[r2SCAN molecular dynamics] clean (100) surface of tungsten, one impact of a neutral 25 eV He atom, at normal incidence, lateral offsets 0.90 Å from W at the top and 1.31 Å from W 1.5 Å down from the top, surface at 0 K (remark: one trajectory, not a mean): greatest depth of the He (below the host's highest atom, negative above it) = 6.66 Å, closest approach of the projectile to any W atom = 1.06 Å, greatest recoil energy of any of the slab's W atoms = 1.75 eV